alpha-hafnium metal, (10-10)-oriented surface, t_film = 8.3 Å | DFT (r2SCAN) | electronic DOS in a window of about ±0.2 eV centered on the Fermi energy 1.337 states/eV per atom
PtNi3, (111) film, about 8 Å thick, with Mn for the outermost Pt | DFT (PBE) | electronic DOS in a window of about ±0.2 eV centered on the Fermi energy 1.292 states/eV per atom | spin polarization around the Fermi energy -67.43 % | maximum site-projected spin moment 3.781 μ_B
Ag in Fm-3m, (111) surface, 16.8 Å film | DFT (PBE) | electronic DOS in a window of about ±0.2 eV centered on the Fermi energy 0.287 states/eV per atom
α-titanium, (0001)-oriented surface, t_film = 4.6 Å | DFT (PBE) | electronic DOS in a window of about ±0.2 eV centered on the Fermi energy 1.983 states/eV per atom
Ce2NiSi3 in #187, (11-20)-oriented surface, t_film = 8.1 Å | DFT (r2SCAN) | electronic DOS in a window of about ±0.2 eV centered on the Fermi energy 1.177 states/eV per atom
Ti2NbN3 in #139, (001)-oriented surface, t_film = 12.8 Å | DFT (PBEsol) | electronic DOS in a window of about ±0.2 eV centered on the Fermi energy 0.470 states/eV per atom
ordered NbAs0.5P0.5 in #44, (010)-oriented surface, t_film = 5.1 Å | DFT (PBEsol) | electronic DOS in a window of about ±0.2 eV centered on the Fermi energy 1.051 states/eV per atom
Au3Cd in Pm-3m, (111) surface, 7.3 Å film | DFT (PBE) (remark: doubtful) | electronic DOS in a window of about ±0.2 eV centered on the Fermi energy 0.233 states/eV per atom